Simulation summary

| crystal | space group | method | result | measured |
|---|---|---|---|---|
| potassium peroxodisulfate (K2S2O8) | P-1 | r²SCAN | distance to the convex hull 77 meV/atom; cohesive energy (E_coh) 4.11 eV per atom; density 2.47 g/cc | density 2480 kg/m³ (298 K) |
| potassium thulium tin chloride KTmSnCl6 | P312 | r²SCAN+rVV10 | average net Bader charge per K atom 0.88 e; average net Bader charge per Tm atom 2.13 e; average net Bader charge per Sn atom 1.37 e; average net Bader charge per Cl atom -0.73 e | - |